[r²SCAN+rVV10] I6Mg2Mn (space group C2/m, #12): mean distance between the manganese site and the 6 closest atoms = 2.905 angstrom